Computed values

compound & symmetry & theory & V/N [Å³ per atom] \\
\hline
Hf$_{2}$ZrTa$_{3}$N$_{6}$ & #189 & PET-OMat-S (machine-learned potential) & 11.2 \\
magnesium silicon nitride (MgSiN$_{2}$) & #156 & GGA-PBE & 11.1 \\